DFT results

Q: What does vdW-DF-cx give for a (001)-oriented surface of orthorhombic Co$_{3}$Cu$_{2}$ (Immm) (19.0-Å-thick slab)?
A: The net magnetization is 0.96 μB per atom.

Q: What does SCAN give for an atomically thin sheet of rhombohedral MnBiSbTe$_{4}$ (R3m) (thickness of 2 layers)?
A: The net magnetization is 0.71 μB per atom.